{"compound": "Sc4AlGaN6", "space_group": "C2/m", "system": "+2.4% biaxial strain in the (001) plane", "method": "PBEsol", "longest distance from N to its first shell of neighbours [Å]": 2.349, "strain normal to the (001) plane [%]": -1.038}
{"compound": "Li2HgI4", "space_group": "I-4", "method": "PET-OMat-S+D3(BJ) (machine-learned potential)", "shear modulus (Hill average) [GPa]": 5.52, "Young's modulus (Hill average) [GPa]": 14.78, "elastic constant C11 [GPa]": 19.30, "elastic constant C12 [GPa]": 13.99, "elastic constant C13 [GPa]": 12.78, "elastic constant C33 [GPa]": 18.72}
{"compound": "TaSbO5", "space_group": "I4mm", "method": "r²SCAN", "remark": "doubtful: it includes the strain energy of another functional's geometry", "formation energy [eV per atom]": -2.08}
{"compound": "Pb2ZrSnO6", "space_group": "Amm2", "system": "-3% biaxial strain in the (100) plane", "method": "r²SCAN", "mean in-plane stress, positive in tension [GPa]": -9.978}